Si replacing Cu at the Σ5 (310) symmetric tilt boundary about [001] in the θ phase CuAl2, Cu substitutional site, 2.0 Å off the boundary plane, 1 solute/0.91 nm²; r²SCAN (remark: not checked against measurements); segregation energy from a substitutional site in bulk CuAl2 (negative if bound): -0.03 eV